Simulation summary

CsNaCdS2 [P3m1]; PET-MAD-S 1.6 (machine-learned potential); bulk modulus 30 GPa
Ga3AlP3Sb [No. 160]; PET-OMat-S (machine-learned potential); bulk modulus 63 GPa
Y2S2BrI [No. 25]; PET-OMat-S+D3(BJ) (machine-learned potential); bulk modulus 28 GPa
titanium tantalum silicide (Ti3Ta3Si4) [No. 38]; PET-OMAD-S (machine-learned potential); bulk modulus 173 GPa
AgLiCdSiS4 [I-4]; MACE-MPA-0 (machine-learned potential); bulk modulus 45 GPa
MgScS2 [R-3m]; HISS; bulk modulus 95 GPa
Ba2Lu2Ag2SeS5 [Cm]; DFT (PBEsol); bulk modulus 63 GPa
Ca6GeO8 [No. 225]; DFT (PBEsol); bulk modulus 113 GPa
BiCu2Sn4 [R-3m]; SevenNet-0 (machine-learned potential); bulk modulus 51 GPa
Cu3Sn4 intermetallic [No. 12]; HSE06 hybrid DFT; bulk modulus 73 GPa
ZrPtCu2 intermetallic [No. 123]; DFT (PBEsol); bulk modulus 165 GPa
Ti2MoAl [P4/mmm]; PET-OMat-S (machine-learned potential); bulk modulus 130 GPa
K3LuBrCl5 [No. 1]; DFT (PBEsol); bulk modulus 15 GPa
Cd3HgSTe3 [No. 156]; PET-MAD-S 1.6+D3(BJ) (machine-learned potential); bulk modulus 44 GPa
Hf2Nb2Cu intermetallic [No. 139]; PET-OMat-S (machine-learned potential); bulk modulus 129 GPa
TaRhIrAl [Pmmm]; r2SCAN meta-GGA; bulk modulus 250 GPa
ZrWAg intermetallic [No. 129]; DFT (PBEsol); bulk modulus 162 GPa
rubidium thallium indium bromide (Rb2TlInBr4) [No. 10]; DFT (PBEsol); bulk modulus 17 GPa
WNi3 intermetallic [No. 194]; HSE06 hybrid DFT; bulk modulus 262 GPa
rubidium sodium hydride (RbNa2H3) [No. 71]; MACE-MPA-0 (machine-learned potential); bulk modulus 18 GPa
SrAl2Zn2Ga2 intermetallic [No. 166]; PET-OMat-S (machine-learned potential); bulk modulus 43 GPa
scandium tantalum vanadium oxide (Sc6TaVO2) [No. 225]; SevenNet-0 (machine-learned potential); bulk modulus 197 GPa
hafnium germanide (HfGe) [No. 225]; DFT (PBEsol); bulk modulus 127 GPa
SrPb4Se2S3 [No. 71]; DFT (PBEsol); bulk modulus 56 GPa